Simulation summary

TM predicts that a copper dopant on a silver site in Mg4Pt2Ag (R-3m) (on 1 of 4 sublattice sites) has a DOS near E_F (about ±0.4 eV) of 0.348 states/eV per atom. PBEsol gives the (11-20) facet of dihafnium sulfide (P-3m1) (t_film = 5.1 Å) a work function Φ of 3.59 eV.